compound	space group	method	electrons per atom (filled shells, Rb 4p)	band centre from the valence band top (filled shells, Rb 4p) [eV]	electrons per atom (filled shells, Au 5d)	band centre from the valence band top (filled shells, Au 5d) [eV]	electrons per atom (filled shells, F 2p)	band centre from the valence band top (filled shells, F 2p) [eV]
AuF9Li2Rb3	P-3m1	r²SCAN	6.0	-8.10	8.3	-5.20	5.7	-2.72